{"formula": "magnesium cadmium oxide MgCd₃O₄", "sg": "P4̄3m", "case": "n-type carriers", "xc": "r2SCAN+SOC", "remark": "The undoped crystal's own electrons and holes change the coefficient by 10 μV/K or more up to 10¹⁸ per cm³ at 900 K, and the second set's often at heavier doping and lower temperature too. Those values hang on the gap, and on giving electrons and holes the same relaxation time. r2SCAN usually makes a gap too narrow. HSE06 gives these bands a gap of 1.83 eV", "thermopower at 900 K for a doping level of 1e+18 cm⁻³ [μV K⁻¹]": -363, "thermopower at 900 K for a doping level of 1e+19 cm⁻³ [μV K⁻¹]": -238, "thermopower at 900 K for a doping level of 1e+20 cm⁻³ [μV K⁻¹]": -93}
{"formula": "B₂O₃-II", "case": "n-type carriers", "xc": "HSE06+SOC", "thermopower at 900 K for a doping level of 1e+18 cm⁻³ [μV K⁻¹]": -686, "thermopower at 900 K for a doping level of 1e+19 cm⁻³ [μV K⁻¹]": -490, "thermopower at 900 K for a doping level of 1e+20 cm⁻³ [μV K⁻¹]": -309, "thermopower at 900 K for a doping level of 1e+21 cm⁻³ [μV K⁻¹]": -181}
{"formula": "A-type Y₂O₃", "case": "n-type carriers", "xc": "r2SCAN+SOC", "thermopower at 900 K for a doping level of 1e+18 cm⁻³ [μV K⁻¹]": -695, "thermopower at 900 K for a doping level of 1e+19 cm⁻³ [μV K⁻¹]": -497, "thermopower at 900 K for a doping level of 1e+20 cm⁻³ [μV K⁻¹]": -304, "thermopower at 900 K for a doping level of 1e+21 cm⁻³ [μV K⁻¹]": -150}
{"formula": "BaLaCuO3", "sg": "Cmcm", "case": "holes", "xc": "r2SCAN+SOC", "thermopower at 900 K for a doping level of 1e+18 cm⁻³ [μV K⁻¹]": 846, "thermopower at 900 K for a doping level of 1e+19 cm⁻³ [μV K⁻¹]": 648, "thermopower at 900 K for a doping level of 1e+20 cm⁻³ [μV K⁻¹]": 449, "thermopower at 900 K for a doping level of 1e+21 cm⁻³ [μV K⁻¹]": 251}
{"formula": "scandium gallium aluminum oxide ScGaAl₂O₆", "sg": "C2/c", "case": "n-type carriers", "xc": "HSE06+SOC", "thermopower at 900 K for a doping level of 1e+18 cm⁻³ [μV K⁻¹]": -538, "thermopower at 900 K for a doping level of 1e+19 cm⁻³ [μV K⁻¹]": -343, "thermopower at 900 K for a doping level of 1e+20 cm⁻³ [μV K⁻¹]": -168, "thermopower at 900 K for a doping level of 1e+21 cm⁻³ [μV K⁻¹]": -81}
{"formula": "Sb₄Se₃S₃", "sg": "P2₁/m", "case": "p-type transport", "xc": "HSE06+SOC", "thermopower at 900 K for a doping level of 1e+18 cm⁻³ [μV K⁻¹]": 723, "thermopower at 900 K for a doping level of 1e+19 cm⁻³ [μV K⁻¹]": 528, "thermopower at 900 K for a doping level of 1e+20 cm⁻³ [μV K⁻¹]": 332, "thermopower at 900 K for a doping level of 1e+21 cm⁻³ [μV K⁻¹]": 157}
{"formula": "sodium tin oxide Na₂SnO₃", "sg": "C2/c", "case": "n-type carriers", "xc": "r2SCAN+SOC", "thermopower at 900 K for a doping level of 1e+18 cm⁻³ [μV K⁻¹]": -503, "thermopower at 900 K for a doping level of 1e+19 cm⁻³ [μV K⁻¹]": -308, "thermopower at 900 K for a doping level of 1e+20 cm⁻³ [μV K⁻¹]": -133}
{"formula": "Zr3AlC2 MAX phase", "sg": "P63/mmc", "case": "electrons", "xc": "r2SCAN+SOC", "remark": "The undoped crystal's own electrons and holes change the coefficient by 10 μV/K or more up to 10²¹ per cm³ at 300 K, up to 10²¹ at 600 K and up to 10²¹ at 900 K, and the second set's often at heavier doping and lower temperature too. Those values, of which some even have their sign reversed, hang on the overlap, and on giving electrons and holes the same relaxation time. r2SCAN can close a real gap. HSE06 gives these bands no gap", "thermopower at 900 K for a doping level of 1e+18 cm⁻³ [μV K⁻¹]": 14, "thermopower at 900 K for a doping level of 1e+19 cm⁻³ [μV K⁻¹]": 14, "thermopower at 900 K for a doping level of 1e+20 cm⁻³ [μV K⁻¹]": 14, "thermopower at 900 K for a doping level of 1e+21 cm⁻³ [μV K⁻¹]": 11}
{"formula": "Al₂GeO₅", "sg": "Cmcm", "case": "n-type carriers", "xc": "HSE06+SOC", "thermopower at 900 K for a doping level of 1e+18 cm⁻³ [μV K⁻¹]": -536, "thermopower at 900 K for a doping level of 1e+19 cm⁻³ [μV K⁻¹]": -339, "thermopower at 900 K for a doping level of 1e+20 cm⁻³ [μV K⁻¹]": -158}
{"formula": "Cd₂P₃Cl", "sg": "C2/c", "case": "p-type transport", "xc": "HSE06+SOC", "thermopower at 900 K for a doping level of 1e+18 cm⁻³ [μV K⁻¹]": 653, "thermopower at 900 K for a doping level of 1e+19 cm⁻³ [μV K⁻¹]": 455, "thermopower at 900 K for a doping level of 1e+20 cm⁻³ [μV K⁻¹]": 265, "thermopower at 900 K for a doping level of 1e+21 cm⁻³ [μV K⁻¹]": 109}
{"formula": "intermetallic SrCaZnBi₂", "sg": "Cmc2₁", "case": "n-type carriers", "xc": "HSE06+SOC", "thermopower at 900 K for a doping level of 1e+18 cm⁻³ [μV K⁻¹]": -24, "thermopower at 900 K for a doping level of 1e+19 cm⁻³ [μV K⁻¹]": -34, "thermopower at 900 K for a doping level of 1e+20 cm⁻³ [μV K⁻¹]": -94, "thermopower at 900 K for a doping level of 1e+21 cm⁻³ [μV K⁻¹]": -51}
{"formula": "Ba₂GeSe₂S₂", "sg": "P2₁/m", "case": "p-type transport", "xc": "r2SCAN+SOC", "thermopower at 900 K for a doping level of 1e+18 cm⁻³ [μV K⁻¹]": 666, "thermopower at 900 K for a doping level of 1e+19 cm⁻³ [μV K⁻¹]": 468, "thermopower at 900 K for a doping level of 1e+20 cm⁻³ [μV K⁻¹]": 273, "thermopower at 900 K for a doping level of 1e+21 cm⁻³ [μV K⁻¹]": 103}